DFT results

Formula  Space group  Functional  Remark  E$_{f}$ [eV per atom]  lab value
wurtzite beryllium sulphide  -  PBEsol  -  -1.11  BeS (F-43m): formation enthalpy -55.8 kcal/mol, or -1.21 eV/atom (298 K)
ordered Si$_{0.5}$Sn$_{0.5}$  Pm$\bar{3}$m, No. 221  PBEsol  -  0.37  -
ordered WGe$_{0.5}$Si$_{1.5}$  Amm2, No. 38  SevenNet-0 (machine-learned potential)  -  -0.30  -
TiVMoSi6  P2  LDA  doubtful: it includes the strain energy of another functional's geometry  -0.59  -
Al$_{6}$GaPAs$_{6}$  Cm, No. 8  AM05  -  -0.42  -
ZnCdAsCl  P3m1, No. 156  PBE+D3(BJ)  -  -0.40  -
ordered CsPbBr$_{1.5}$I$_{1.5}$  Cmmm, No. 65  PBEsol  -  -1.29  -
ordered In$_{0.4}$Al$_{0.6}$P$_{0.4}$As$_{0.6}$  R3m, No. 160  r²SCAN  -  -0.52  -
A15 V$_{3}$Ge  -  r²SCAN+rVV10  doubtful: it includes the strain energy of another functional's geometry  -0.39  formation enthalpy -141.2 kJ/mol (cubic, 298 K)
Al$_{3}$N$_{2}$P  P3m1, No. 156  MACE-MPA-0 (machine-learned potential)  -  -0.95  -
CaNSe$_{3}$  R$\bar{3}$, No. 148  r²SCAN  doubtful: it includes the strain energy of another functional's geometry  -0.32  -
BaSc2B2O7  R32  LDA  -  -3.37  -